First-principles data

the reaction Ir(C2H4)2Cp(g) + 49/2 O3(g) → Ir(s) + 9 CO2(g) + 49/2 O2(g) + 13/2 H2O(g) / RPBE//rev-vdW-DF2 (remark: this method missed its lab check, putting depositions too far uphill) / electronic reaction energy -87.62 eV / reaction free energy with each gas at 1 bar (200 °C) -97.11 eV / reaction free energy with each gas at 1 bar (300 °C) -99.19 eV / reaction free energy with each gas at 1 bar (400 °C) -101.21 eV